Computed values

Formula & Case & Method & Remark & Result \\
\hline
surface reaction CH₃CH₂I(ads) → CH₂CH₂I(ads) + H(ads) on Cp-covered Rh(111) (1.9 Cp nm⁻²) & A = 1.57 nm² & harmonic transition-state theory on r2SCAN+rVV10//rev-vdW-DF2 & the same calculation in rev-vdW-DF2 missed its lab check on clean surfaces' barriers; any barrier to entering the layer is left out; only an estimate, as no saddle converged; the slab's lower magnetic state isn't used; further bonds break past the saddle & decadic logarithm of the reactive sticking coefficient at 300 °C in the absence of blocking by the layer 0.0 \\
cleavage of adsorbed SiH₂I₂ to adsorbed SiH₂I plus adsorbed I on Ni-terminated δ-Ni₂Si(100) (b < a < c) precovered to 22.9 Ni per nm² & A = 1.05 nm² & r2SCAN+rVV10//rev-vdW-DF2 & the same calculation in rev-vdW-DF2 missed its lab check on clean surfaces' barriers; may include the slab's own magnetism; the saddle is mainly another motion than the bond's breaking; further bonds break past the saddle & transition-state energy relative to the gas-phase reactant -1.53 eV \\
β-Si₃N₄(0001) with F and NH coverages of 6.0 and 6.0 nm⁻² & one impact of a neutral 25 eV Ar atom, incident at 0° to the surface normal, trajectory 0.15 Å from H (height 0.7 Å above the top) and 0.52 Å from N (depth 0.2 Å below the top), 0 K slab, snapshot at peak projectile force & r2SCAN+rVV10 on r2SCAN geometries & not checked against measurements; one trajectory, not a mean & potential energy with respect to the substrate at rest and the projectile at infinite separation 11.47 eV \\
interstitial oxygen near the interface between amorphous ZrO₂ and the underlying amorphous Al₂O₃ & 0.9 Å into amorphous Al₂O₃ from interface 1, bonded to 2 Al + 1 Zr at charge +2 and to 3 Al at charge -2, EF at the VBM of amorphous ZrO₂, relative to O₂ molecules & HSE06 & one site in one model; its depth differs with its charge; not checked against measurements & formation energy (q = -1) 3.34 eV \\
hydroxylated α-Al2O3(0001), with 15.3 bridging OH per nm² & surface O atom (bonded to 2 Al, and to Ru of the adsorbate; accepting an H bond from O; 0.1 Å below the adsorbate-free surface's top heavy atom) beside the adsorbed product of the step O-H* + RuCp2 → O-Ru(C5H5)* + CpH, coverage 0.73 per nm² & HSE06 ΔSCF on r2SCAN+rVV10 geometries & its lab check passed, but had no case like this; the product may have lower forms & XPS chemical shift of O 1s from the substrate component -1.14 eV \\
amorphous multicomponent oxide with In, Ga and Zn cations in a mole ratio of 2:1:3 & Ga atom (bonded to 4 O; to 5 O without the defect; 2.32 Å from the defect) at an O vacancy (charge 0; the missing O was bonded to 1 In, 1 Ga and 2 Zn; nearest metals Zn at 1.6 Å, Zn at 1.6 Å, In at 2.0 Å, Ga at 2.3 Å and Zn at 3.3 Å) & r²SCAN & not checked against measurements; a learned potential made the glass; with the core hole its sign may differ & Ga 1s BE shift (initial state only) vs. mean Ga BE of the defect-free film 0.40 eV; Ga 1s binding energy shift without final-state effects, relative to the same atom in the absence of the defect 0.33 eV \\
a-SiO₂ (4.1 OH/nm²) & O atom (in a molecule with no bond to the surface; bonded to C and Si; accepting an H bond from O; one of 2 alike) of intact adsorbed SiPh(OMe)3, surface coverage 0.69 nm⁻² & PBEsol ΔSCF on r2SCAN+rVV10 geometries & not checked against measurements; one small patch, and a learned potential made the glass; the surface is metastable, as it has a lower form & core-level O 1s binding-energy shift (relative to O bonded to C and Si in gaseous SiPh(OMe)3) 0.39 eV \\
a shorted capacitor of polar (Pca21) Hf0.5Zr0.5O2 (001) between Mo(110) electrodes & 8 cation planes thick, ordered alloy, bcc Mo strained to fit the film, abrupt single-domain model, polarization counted from cubic fluorite, with Pt in place of the metal of the electrode's first plane at its top interface, polarized away from the top interface & HSE06 band edges on the r2SCAN+rVV10 line-up & this method missed its lab check; an electrode reconstructed & electron barrier height for polarization directed away from the interface 2.64 eV; n-type SBH (polarization into the interface) 1.92 eV; hole SBH at the interface on the tail side of the polarization vector 3.09 eV; hole Schottky barrier height with polarization pointing toward the interface 3.81 eV \\